Simulation summary

1. TaTi5O12 (C2/m, #12): PBEsol DOS near EF (about ±0.4 eV) 0.455 states/eV per atom
2. SrCo4P3 (P4/mmm, #123), lattice parameters set to SrRh4P3 values: LDA (VWN) DOS near EF (about ±0.2 eV) 0.864 states/eV per atom
3. FeMg6Ge2 (P-62m), -3% biaxial strain in the (11-20) plane: PBEsol DOS near EF (about ±0.2 eV) 0.345 states/eV per atom, DOS spin polarization near EF -6.17 %, maximum site-projected spin moment 1.803 Bohr magnetons, total energy per atom referenced to zero strain 14.04 meV atom⁻¹, average in-plane stress (σxx + σyy)/2 (tensile > 0) -4.357 GPa
4. Ge3Se4 (C2/m), -0.8% biaxial strain in the (010) plane: LDA DOS near EF (about ±0.2 eV) 0.369 states/eV per atom
5. KCoBr3 (P63/mmc), spins ferromagnetic: r2SCAN+rVV10 maximum site-projected spin moment 2.578 Bohr magnetons
6. Cs3NbO4 (Imm2), -0.75% biaxial strain in the (001) plane: vdW-DF calculated band-gap energy 3.41 eV
7. CsScS2 (P63/mmc): PBEsol c33 110.7 GPa, c44 29.67 GPa, isotropic Poisson ratio (VRH) 0.248, longitudinal sound velocity vl (polycrystalline) 4.762 km s⁻¹, transverse sound velocity vt of the polycrystalline aggregate 2.755 km s⁻¹, ΘD (elastic) 312.3 K
8. NaAu3TiTe4 (P-43m, #215): PBEsol+DMFT largest persistent d-electron local moment in the paramagnet 0.000 Bohr magnetons, largest instantaneous d-shell magnetic moment 1.601 Bohr magnetons
9. KTlZn2P2 (P-3m1): PET-OMat-S (machine-learned potential) (remark: without LO-TO splitting) highest phonon wavenumber at q = 0 (without LO–TO splitting) 313 cm-1
10. fluorotribromomethane (Pnma, #62), P = 1.5 GPa: r2SCAN+D3(BJ) (remark: doubtful) conduction-band effective mass 2.98 m0
11. YSc2Pd3 (P4/mmm): WC DOS near EF (about ±0.2 eV) 0.683 states/eV per atom
12. Ca4GeTe2S3 (C2, #5), -0.8% uniaxial strain parallel to [100]: r2SCAN total energy per atom referenced to zero strain 0.489 meV atom⁻¹, axial stress under uniaxial loading (tensile positive) -0.644 GPa
13. RbMgCrI6 (P312, #149): r2SCAN net spin moment 0.33 μB/atom
14. HfVSe3Te (P3m1, #156): vdW-DF2 net spin moment 0.19 μB/atom
15. BaIrRhO6 (P312, #149), P = 8 GPa: r2SCAN atomic volume 13.7 Å^3/atom
16. C6H3F5O3Se (P-1, #2), P = 1.5 GPa: rVV10 wavenumber of the lowest-lying optical phonon at the Brillouin zone centre (negative if imaginary) 21.31 cm-1